First-principles data

ReRh3 in P63/mmc; r2SCAN meta-GGA; calculated band gap: 0.00 eV